First-principles data

We ran r2SCAN, of the electrons alone, at long wavelengths on Y$_{2}$O$_{2}$Se [P-3m1, no. 164] and found that its refractive index is 2.251 and its birefringence is 0.000. We ran r²SCAN on Sc$_{2}$B$_{3}$ [R-3m, no. 166] and found that its root-mean-square Fermi velocity is 4.28 10⁵ m/s and its ratio of the middle to the lowest plasma frequency is 1.4. We ran r²SCAN on Na$_{3}$SbAs$_{2}$F$_{18}$ [P312, no. 149] (remark: without LO-TO splitting) and found that its highest zone-center phonon is 743 cm-1. We ran PBE on Ga$_{2}$LiSbO$_{6}$ [R3, no. 146] and found that its density is 5.75 g/cm³, its energy above competing phases is 41 meV/atom and its cohesive energy is 4.53 eV/atom.